DFT results

crystal	case	functional	remark	ground-state QTAIM charge of Ru [e]	Bader charge on Ru in the core-hole state, including the charge of the hole [e]
(0001) face of ruthenium with 25% of its hcp hollows filled by oxygen in a 2×2 superstructure	surface Ru atom (bonded to H, O and 9 Ru; 1.1 Å below the adsorbate-free surface's top heavy atom; one of 2 alike) beside reacted PH3 (split into PH2 (on Ru) and H (on Ru)), adsorbed at a surface density of 0.99 × 10¹⁴ per cm²	r²SCAN on r²SCAN+rVV10 geometries	other products may be lower	0.27	-0.05